DFT (r2SCAN) predicts that SnCsBr<sub>2</sub>Cl [P4/mmm, No. 123] has a formation energy of -1.51 eV per atom. AM05 predicts that Zr4H7O [P-43m] (remark: doubtful: it includes the strain energy of another functional's geometry) has a formation energy of -0.99 eV per atom. r2SCAN+rVV10 predicts that Li2Mg2BiAs [Pmm2] (3 + 3 superlattice) (remark: doubtful: it includes the strain energy of another functional's geometry) has a formation energy of -0.60 eV per atom. DFT (r2SCAN) predicts that CsKPtC2 [P2/c] (2 + 2 superlattice) has a formation energy of -0.21 eV per atom. DFT (r2SCAN) predicts that NiPdGeSi [Pmm2, No. 25] has a formation energy of -0.28 eV per atom. DFT (r2SCAN) gives NiPdTe<sub>2</sub>Se<sub>2</sub> [P2/m, No. 10] (1 + 1 superlattice) (remark: doubtful: it includes the strain energy of another functional's geometry) a formation energy of -0.28 eV per atom. PET-MAD-S 1.6 (machine-learned potential) predicts that Ga<sub>2</sub>InAsSb<sub>2</sub> [P3m1, No. 156] has a formation energy of -0.29 eV per atom. DFT (PBE) gives HfMoN2 [P-6m2] a formation energy of -0.84 eV per atom. DFT (PBE) predicts that GaAlSb<sub>2</sub> [P3m1, No. 156] (remark: doubtful: it includes the strain energy of another functional's geometry) has a formation energy of -0.14 eV per atom. RPBE predicts that NbTaK<sub>2</sub>O<sub>6</sub> [R3m, No. 160] (remark: doubtful: it includes the strain energy of another functional's geometry) has a formation energy of -2.42 eV per atom. DFT (PBEsol) gives PdPtTe<sub>2</sub>Se<sub>2</sub> [Pm, No. 6] (remark: doubtful: it includes the strain energy of another functional's geometry) a formation energy of -0.35 eV per atom. PET-OMat-S (machine-learned potential) predicts that PtNiCo<sub>2</sub>Ge<sub>2</sub>Si<sub>2</sub> [Pmm2, No. 25] (1 + 1 superlattice) (remark: doubtful) has a formation energy of -0.29 eV per atom.